An N atom (in a molecule with no bond to the surface; bonded to H, C and Si; one of 2 alike) of intact adsorbed SiH2(NHtBu)2 on β-Si$_3$N$_4$ (0001) facet functionalized with NH$_2$ at 6.0/nm² and NH at 6.0/nm² (coverage = 0.67/nm2) was studied in r2SCAN ΔSCF on r2SCAN+rVV10 geometries (remark: its lab check passed, but had no case like this), where its core-level N 1s binding energy (from the vacuum level of the adsorbate-free surface, calibrated to one measured line) equals 402.19 eV, its core-level N 1s binding-energy shift (relative to the substrate's own line) equals 1.77 eV, its initial-state part of the N 1s shift (relative to the substrate's own line) equals 1.01 eV and its final-state (screening) part of the N 1s shift (relative to the substrate's own line) equals 0.76 eV. Within HSE06 ΔSCF on r2SCAN+rVV10 geometries, an N atom (bonded to 2 C and Si) of intact adsorbed SiH3(NiPr2) on fluorinated monoclinic HfO$_2$($\bar{1}$11) with a surface F density of 18.3 × 10¹⁴ cm⁻² (coverage = 0.76/nm2) (remark: its lab check passed, but had no case like this; the surface is metastable, as it has a lower form; a bond of the surface opens) is found to have a core-level N 1s binding energy (from the vacuum level of the adsorbate-free surface, calibrated to one measured line) of 403.89 eV. A surface N atom (bonded to 3 Ti, and to Ti of the adsorbate; 0.1 Å above the adsorbate-free surface's top heavy atom) beside the adsorbed product of the step N-H* + TiF4 → N-TiF3* + HF on fully NH-covered TiN(111), with NH on the N sites that continue the bulk lattice (coverage = 1.08/nm2) was studied in PBEsol ΔSCF on r2SCAN+rVV10 geometries (remark: its lab check passed, but had no case like this; an idealized termination; the product may have lower forms), where its core-level N 1s binding energy (from the Fermi level, calibrated to one measured line) equals 396.69 eV and its core-level N 1s binding-energy shift (relative to the substrate's own line) equals -0.74 eV.